Computed values

Calculations on HfCl4 adsorbed on a full inhibitor layer of butanethiol (bound by BuSH + NH2* → C4H9S* + NH3; 3.8 per nm²) on aminated monoclinic HfO2(001), with 3.8 bridging NH2 and 3.8 bridging OH per nm² (1.06 nm² cell) with rev-vdW-DF2//r²SCAN+rVV10 (remark: not checked against measurements; the slab has a lower form) yield a molecular E_ads, negative for exothermic adsorption of -0.29 eV.